Calculated properties

| Formula | Case | Functional | Remark | Spin-up minus spin-down s-electron count in the atomic PAW sphere [electrons] | Atomic p spin population (PAW sphere) [electrons] |
|---|---|---|---|---|---|
| non-crystalline InGaZnO4 formed by cooling at 3 kelvin per picosecond | O atom (neighbours Ga at 1.84 Å (which has 4 O), In at 2.04 Å (4 O), Zn at 2.05 Å (4 O); 2.81 Å from the defect) at an O vacancy (charge +1; the missing O was bonded to 3 In; nearest metals In at 2.1 Å, In at 2.2 Å, In at 2.3 Å, Zn at 2.9 Å and Ga at 3.4 Å) | HSE06 on r²SCAN geometries | a learned potential made the glass; this form is never the stable one in HSE06 | 0.006 | 0.046 |